Calculated properties

BeCu2GeSe2S2 [C2] / PET-OMAD-S (machine-learned potential) / volume 18 Å³ per atom
BaMg₂Cu₂ [I4/mmm], -1.5% uniaxial strain along [001] / DFT (PBEsol) / volume 23 Å³ per atom